First-principles data

crystal & system & method & result \\
\hline
gas-phase NbI5 + AlH3 ligand-exchange product complex before dissociation into NbHI4 and AlH2I & singlet & ωB97X-D3(BJ) & Nb–I distance (bond broken in the reaction) 4.59 Å; Nb–I Mayer BO (bond cleaved in the reaction) 0.00; Al–H distance (bond broken in the reaction) 2.52 Å; Al–H Mayer BO (bond cleaved in the reaction) 0.03; Nb-H bond distance (bond that forms during the reaction) 1.71 Å; Mayer bond index of the Nb-H bond that the reaction creates 0.88 \\
gas-phase ligand exchange between NbI5 and BH3 to form NbHI4 and BH2I & - & ωB97X-D3(BJ) & first reactant's reacting Nb–I bond length 2.60 Å; Mayer bond order of the reacting Nb-I bond in the first reactant 1.27; Nb partial charge in the first reactant (Hirshfeld scheme) 0.46 e; R_B–H (reacting bond in reactant 2) 1.20 Å; second-reactant Mayer bond order for the B–H bond that undergoes reaction 0.98; Hirshfeld atomic charge q(B) in the second reactant 0.18 e \\
gaseous NbI3⁻ & quartet, anion of: niobium triiodide & ωB97X-D3(BJ) & Nb–I interatomic distance (central atom to ligand) 2.704 Å; smallest iodine–niobium–iodine angle 118 deg; largest angle subtended at Nb by two I atoms 119 deg \\
gaseous NbI3⁺ & doublet, cation of: niobium triiodide & ωB97X-D3(BJ) & Nb–I interatomic distance (central atom to ligand) 2.514 Å; angle between two Nb–I bonds 120 deg \\
reactant-side complex (gas-phase protolysis, NbI5 + HCOOH → Nb(HCOO)I4 + HI) & singlet & ωB97X-D3(BJ) & Nb–I distance (bond broken in the reaction) 2.75 Å; Nb–I Mayer BO (bond cleaved in the reaction) 1.02; H–O distance (bond broken in the reaction) 0.99 Å; H–O Mayer BO (bond cleaved in the reaction) 0.86; Nb-O bond distance (bond that forms during the reaction) 2.29 Å; Mayer bond index of the Nb-O bond that the reaction creates 0.26 \\
TS of the ligand exchange NbI5(g) + Si2H6(g) → NbHI4(g) + SiH3SiH2I(g) & singlet path & ωB97X-D3(BJ) & interatomic distance R(Nb-I) of the cleaving bond 2.91 Å; bond order (Mayer) of the Nb–I bond undergoing cleavage 0.67; interatomic distance R(Si-H) of the cleaving bond 1.78 Å; bond order (Mayer) of the Si–H bond undergoing cleavage 0.28; Nb···H separation in the nascent bond 1.75 Å; Mayer bond order of the forming Nb-H bond 0.59 \\
the gas-phase protolysis NbI5 + HCOOH → Nb(HCOO)I4 + HI & - & ωB97X-D3(BJ) & first reactant's reacting Nb–I bond length 2.60 Å; Mayer bond order of the reacting Nb-I bond in the first reactant 1.27; Nb partial charge in the first reactant (Hirshfeld scheme) 0.46 e; R_H–O (reacting bond in reactant 2) 0.97 Å; second-reactant Mayer bond order for the H–O bond that undergoes reaction 0.95 \\
insertion NbI5(g) + SiH2(g) → Nb(SiH2I)I4(g) & - & ωB97X-D3(BJ) & first reactant's reacting Nb–I bond length 2.60 Å; Mayer bond order of the reacting Nb-I bond in the first reactant 1.27; Nb partial charge in the first reactant (Hirshfeld scheme) 0.46 e \\